First-principles data

At the GGA-PBEsol level, VWMoRu (space group F-43m) shows a softest optical mode frequency at q = 0 (negative if unstable) of 134.7 cm^-1.
At the GGA-PBEsol level, ZrNi3Ge2 (space group P6_3/mmc) shows a softest optical mode frequency at q = 0 (negative if unstable) of 66.18 cm^-1.
At the GGA-PBEsol level, half-Heusler HfRhAs shows a softest optical mode frequency at q = 0 (negative if unstable) of 178.2 cm^-1.
At the GGA-PBEsol level, HT-TiPtGe shows a softest optical mode frequency at q = 0 (negative if unstable) of 60.25 cm^-1.
At the MACE-MPA-0 (machine-learned potential) level, Zr6Mn7 (space group R-3m) shows a softest optical mode frequency at q = 0 (negative if unstable) of 54.71 cm^-1.
At the PET-MAD-S 1.6 (machine-learned potential) level, V9Mo (space group C2/m) shows a softest optical mode frequency at q = 0 (negative if unstable) of 147.8 cm^-1.
At the MACE-MPA-0 (machine-learned potential) level, Bi2InSbTe6 (space group Imm2) shows a softest optical mode frequency at q = 0 (negative if unstable) of 15.29 cm^-1.
At the GGA-PBEsol level, BaZn2Al (space group R3m) shows a softest optical mode frequency at q = 0 (negative if unstable) of 57.06 cm^-1.
According to SevenNet-0 (machine-learned potential), Fe4CoAl2 (space group R-3m) has a softest optical mode frequency at q = 0 (negative if unstable) of 137.7 cm^-1.
According to GGA-PBEsol, CdZn2Te3 (space group Imm2) has a softest optical mode frequency at q = 0 (negative if unstable) of 41.50 cm^-1.
According to PET-MAD-S 1.6 (machine-learned potential), YZn2Ge2 (space group Cmcm) has a softest optical mode frequency at q = 0 (negative if unstable) of 53.52 cm^-1.
At the PET-OMat-S (machine-learned potential) level, Pt5Al (space group P-62m) shows a softest optical mode frequency at q = 0 (negative if unstable) of 36.85 cm^-1.
According to PET-OMat-S (machine-learned potential), MgCuAs (space group P6_3mc) has a softest optical mode frequency at q = 0 (negative if unstable) of 91.58 cm^-1.
According to GGA-PBEsol, Fe2NiAs (space group I4/mmm) has a softest optical mode frequency at q = 0 (negative if unstable) of 135.8 cm^-1.
According to GGA-PBEsol, RbMgCrF6 (space group P312) has a softest optical mode frequency at q = 0 (negative if unstable) of 76.54 cm^-1.
At the PET-MAD-S 1.6 (machine-learned potential) level, In3Al2P4As (space group Imm2) shows a softest optical mode frequency at q = 0 (negative if unstable) of 55.39 cm^-1.
At the GGA-PBEsol level, Hf5C4N (space group I4/m) shows a softest optical mode frequency at q = 0 (negative if unstable) of 151.7 cm^-1.
According to GGA-PBEsol, HgSnS (space group P3m1) (remark: doubtful: it relaxed to a cell whose proportions differ from the given one's by over 8%) has a softest optical mode frequency at q = 0 (negative if unstable) of 71.45 cm^-1.
At the GGA-PBEsol level, Nb3MoAl2C2 (space group P3m1) shows a softest optical mode frequency at q = 0 (negative if unstable) of 83.99 cm^-1.
At the SevenNet-0 (machine-learned potential) level, Mg4YCu2 (space group R-3m) (remark: doubtful: it relaxed to a cell whose proportions differ from the given one's by over 8%) shows a softest optical mode frequency at q = 0 (negative if unstable) of 89.86 cm^-1.
According to PET-OMat-S (machine-learned potential), Zn5SSe2Te2 (space group Cm) has a softest optical mode frequency at q = 0 (negative if unstable) of 45.83 cm^-1.
According to GGA-PBEsol, Ca3STe2 (space group P6_3/mmc) has a softest optical mode frequency at q = 0 (negative if unstable) of 29.18 cm^-1.
At the PET-OMat-S (machine-learned potential) level, ScHfIrPd (space group F-43m) shows a softest optical mode frequency at q = 0 (negative if unstable) of 76.22 cm^-1.
At the LDA+U level, Ca2ZnO3 (space group Immm) shows a softest optical mode frequency at q = 0 (negative if unstable) of -112.6 cm^-1.